Calculated properties

Sc2Mg3Zr (P4/mmm) by r²SCAN => spontaneous magnetization 0.022 T, spin polarization at E_F 15 %